First-principles data

compound	system	method	remark	formation energy with Fermi level at valence band top (charge +1) [eV]	formation energy with Fermi level at valence band top (charge -1) [eV]	formation energy with Fermi level in mid gap [eV]
diamond-cubic Ge	Fᵢ, under the most favourable growth conditions for the dopant, Δμ_F = -3.29 eV relative to the elemental phase	r2SCAN with HSE06 band edges	an unsure finite-size correction; a lower state may be missing; not checked against measurements	1.64	1.67	1.29